Compound; System; Functional; Remark; Isotropic hyperfine interaction constant of the ¹⁷O nucleus [MHz]; Smallest-magnitude ¹⁷O A-tensor principal component [MHz]; ¹⁷O HFC tensor principal value of intermediate magnitude [MHz]; Largest-magnitude principal value of the ¹⁷O hyperfine tensor [MHz]
amorphous InGaZnO4 of low density (5.53 g/cm³); "O atom (neighbours Ga at 1.83 Å (which has 4 O), Zn at 1.98 Å (4 O), Zn at 1.99 Å (4 O), In at 2.35 Å (6 O); 3.59 Å from the defect) at an O vacancy holding one H (charge 0; as H on metal; the missing O was bonded to 1 Ga and 2 Zn; nearest metals Zn at 1.6 Å, Zn at 1.8 Å, Ga at 2.2 Å, Zn at 3.3 Å and Ga at 3.3 Å)"; r²SCAN; "not checked against measurements; a learned potential made the glass; this form is never the stable one in HSE06"; -46.9; -39.0; -39.1; -62.7
amorphous In-Ga-Zn oxide (In:Ga:Zn = 1:3:6); "O atom (neighbours Ga at 1.88 Å (which has 4 O), Ga at 1.90 Å (3 O), Ga at 1.94 Å (4 O); 3.78 Å from the defect) at an O vacancy holding one H (charge 0; as H on metal; the missing O was bonded to 1 Ga and 3 Zn; nearest metals Zn at 1.8 Å, Zn at 2.0 Å, Ga at 2.2 Å, Zn at 2.5 Å and Zn at 3.2 Å)"; HSE06 on r2SCAN geometries; "not checked against measurements; a learned potential made the glass; this form is never the stable one in HSE06"; -151; -135; -136; -183
amorphous In-Ga-Zn-O (In:Ga:Zn = 4:2:3); "O atom (neighbours Ga at 1.86 Å (which has 3 O), Zn at 2.04 Å (4 O), In at 2.21 Å (5 O), In at 2.29 Å (6 O); 3.42 Å from the defect) at an O vacancy holding one H (charge 0; as H on metal; the missing O was bonded to 1 In, 1 Ga and 2 Zn; nearest metals Zn at 1.8 Å, Ga at 1.9 Å, Zn at 2.1 Å, In at 2.6 Å and Zn at 3.3 Å)"; LAK on r2SCAN geometries; "not checked against measurements; a learned potential made the glass; it may ionize in a larger cell; this form is never the stable one in HSE06"; -94.0; -85.0; -86.0; -109
amorphous In-Ga-O with In:Ga = 1:5; "O atom (neighbours Ga at 1.79 Å (which has 3 O), Ga at 1.84 Å (5 O), Ga at 2.22 Å (5 O); 4.27 Å from the defect) at an O vacancy holding one H (charge 0; as H on metal; the missing O was bonded to 4 Ga; nearest metals Ga at 1.9 Å, Ga at 2.1 Å, Ga at 2.5 Å, Ga at 2.5 Å and Ga at 2.6 Å)"; LAK on r2SCAN geometries; "not checked against measurements; a learned potential made the glass; it may ionize in a larger cell; this form is never the stable one in HSE06"; -79.9; -69.9; -70.3; -99.4
amorphous Ga-Zn-O with Ga:Zn = 5:1; "O atom (neighbours Ga at 1.81 Å (which has 4 O), Ga at 1.85 Å (5 O), Zn at 1.95 Å (4 O); 3.09 Å from the defect) at an O vacancy holding one H (charge 0; as H on metal; the missing O was bonded to 2 Ga and 2 Zn; nearest metals Zn at 1.8 Å, Ga at 1.9 Å, Ga at 2.0 Å, Zn at 2.2 Å and Ga at 3.3 Å)"; r²SCAN; "not checked against measurements; a learned potential made the glass; it may ionize in a larger cell; this form is never the stable one in HSE06"; -65.1; -54.5; -54.7; -86.1
amorphous Ga-Zn-O with Ga:Zn = 2:1; "O atom (neighbours Ga at 1.86 Å (which has 4 O), Ga at 1.90 Å (4 O), Ga at 1.92 Å (2 O); 2.77 Å from the defect) at an O vacancy holding one H (charge 0; as H on metal; the missing O was bonded to 2 Ga and 1 Zn; nearest metals Zn at 1.7 Å, Ga at 2.1 Å, Ga at 2.5 Å, Ga at 3.0 Å and Ga at 3.2 Å)"; LAK on r2SCAN geometries; "not checked against measurements; a learned potential made the glass; it may ionize in a larger cell; this form is never the stable one in HSE06"; -63.7; -54.7; -55.0; -81.4
amorphous In-Zn oxide (In:Zn = 1:2); "O atom (neighbours Zn at 1.89 Å (which has 4 O), Zn at 1.96 Å (3 O), Zn at 1.99 Å (4 O), In at 2.44 Å (6 O); 3.7 Å from the defect) at an O vacancy holding one H (charge 0; as H on metal; the missing O was bonded to 1 In and 3 Zn; nearest metals Zn at 2.0 Å, Zn at 2.3 Å, Zn at 2.3 Å, In at 2.4 Å and Zn at 2.7 Å)"; HSE06 on r2SCAN geometries; "not checked against measurements; a learned potential made the glass; it may ionize in a larger cell; this form is never the stable one in HSE06"; -66.9; -52.8; -53.1; -94.8
amorphous In-Ga-Zn oxide (In:Ga:Zn = 2:1:3); "O atom (neighbours Zn at 1.96 Å (which has 3 O), Zn at 2.01 Å (4 O), In at 2.21 Å (5 O), In at 2.23 Å (5 O); 3.14 Å from the defect) at an O vacancy with one H 3.5 Å away (charge 0; as H on metal; the missing O was bonded to 1 Ga and 3 Zn; the metals nearest to the vacant site are Zn at 1.6 Å, Zn at 2.0 Å, Zn at 2.0 Å, Zn at 2.2 Å and Zn at 3.2 Å)"; r²SCAN; "not checked against measurements; a learned potential made the glass; this form is never the stable one in HSE06"; -44.6; -35.3; -35.4; -63.1
amorphous In-Zn-O with In:Zn = 1:3; "O atom (neighbours Zn at 1.87 Å (which has 3 O), Zn at 1.94 Å (4 O), Zn at 2.03 Å (4 O), Zn at 2.04 Å (4 O); 2.04 Å from the defect) at an O vacancy holding one H (charge 0; as H on metal; the missing O was bonded to 4 Zn; nearest metals Zn at 1.9 Å, Zn at 2.1 Å, Zn at 2.1 Å, Zn at 2.7 Å and Zn at 3.3 Å)"; r²SCAN; "not checked against measurements; a learned potential made the glass; the structure isn't a minimum in HSE06; it may ionize in a larger cell; this form is never the stable one in HSE06"; -32.1; -24.9; -25.1; -46.5
amorphous In-Ga-Zn oxide (In:Ga:Zn = 1:1:2); "O atom (neighbours Zn at 2.15 Å (which has 4 O), In at 2.15 Å (6 O), In at 2.17 Å (6 O), In at 2.18 Å (4 O); 3.43 Å from the defect) at an O vacancy holding one H (charge 0; as H on metal; the missing O was bonded to 3 In and 1 Zn; nearest metals Zn at 1.9 Å, In at 2.0 Å, In at 2.3 Å, In at 2.6 Å and Zn at 3.7 Å)"; HSE06 on r2SCAN geometries; "not checked against measurements; a learned potential made the glass; it may ionize in a larger cell; this form is never the stable one in HSE06"; -72.3; -61.2; -61.4; -94.3
amorphous In-Ga-Zn-O (In:Ga:Zn = 1:4:1); "O atom (neighbours Ga at 1.84 Å (which has 4 O), Ga at 1.84 Å (3 O), Ga at 1.95 Å (6 O); 2.94 Å from the defect) at an O vacancy with one H 3.7 Å away (charge 0; as H on metal; the missing O was bonded to 3 Ga; the metals nearest to the vacant site are Ga at 1.5 Å, Zn at 2.1 Å, Ga at 2.6 Å, Ga at 3.1 Å and In at 4.0 Å)"; HSE06 on r2SCAN geometries; "not checked against measurements; a learned potential made the glass; this form is never the stable one in HSE06"; -45.9; -31.6; -31.9; -74.2